Q: What does DFT-PBE give for Si2N2O [Cmc2_1, #36]?
A: The theoretical maximum bandgap in the neighbourhood of the Fermi energy is 5.750 eV and the theoretical highest occupied to lowest unoccupied eigenvalue gap is 5.750 eV.

Q: What does DFT (LDA) give for a neutral Si vacancy (next to 4 Ge) in GeSi2C2Sn [P3m1] (36-atom cell, from the pure elements) (remark: doubtful: it includes the strain energy of another functional's geometry)?
A: The energy of formation is -0.77 eV.